Within r²SCAN, the FeIr₂(1 0 0) surface (C2/m) (slab thickness = 9.3 Å) (remark: not the ground state; doubtful) is found to have a γ_surf of 2.81 J m-2.
Ba₃Fe₂PbO₉ (P3̄m1) was studied in SevenNet-l3i5 (machine-learned potential), where its average volume per atom equals 14.2 Å³ per atom.
Within r²SCAN, the (100) surface of Y2GaSi2 (Immm) (8.0 Å film) is found to have an average nearest-neighbor distance of 2.668 Å, a geometric slab thickness excluding atomic radii of 6.281 Å and a minimum interatomic distance of 2.391 Å.
the BeCdSe₂(1 1 0) surface (I4̄2d) (slab thickness = 6.0 Å) was studied in SCAN, where its calculated electronic band gap equals 2.60 eV.